Simulation summary

compound	space group	case	method	remark	result	lab value
BaMgN12	F222	-	r2SCAN meta-GGA	-	formation energy from the elements 0.0 eV per atom	-
BaNb2O6	C2/m	-1.6% uniaxial strain along [001]	HSE06 hybrid DFT	-	lowest optical-branch frequency at the BZ center (negative for an imaginary mode) 83.50 cm^-1	-
AlYO3	R-3	-	DFT (PBEsol)	-	bulk modulus B0 179 GPa	AlYO3 (Pnma): bulk modulus = 192 GPa
CsLiMnTe2	I-4m2	(001) plane strained biaxially by +1.6%, remaining dimensions unchanged	HSE06 hybrid DFT	not the ground state	calculated energy gap 2.3 eV	-
CH2N4	P1	-	HSE06+D3(BJ)	without LO-TO splitting	ω_max(Γ) 3306 cm^-1	-
Zn3Al	Pm-3m	-	DFT (PBEsol)	-	volume 15 Å³ per atom	-
SnGe4Si	Imm2	-	MS2	doubtful: the gap is so narrow that the bands may be inverted	reciprocal of the direction-averaged inverse hole effective mass 0.071 m₀	-
NiAlSn	F-43m	-	DFT (PBEsol)	-	volume 17 Å³ per atom	-